decomposition of surface-bound CHCCH₂O to surface-bound CHCCHO and hydrogen adatom on Co(0001) by optB88-vdW//rev-vdW-DF2 (remark: not checked against measurements) → reaction energy with each species adsorbed separately -0.08 eV
m-HfO₂, Mg–Ti defect pair (Mg_Hf–Ti_Hf), total spin moment of 0 μB in the -2 charge state and 1 μB in the -3 charge state by HSE06 (remark: the pair isn't bound at some charges; such barriers missed their lab check, and real ones can be far lower) → classical electron capture barrier at charge -2 from the configuration coordinate diagram 0.02 eV, Marcus barrier for electron capture in charge state -2 0.02 eV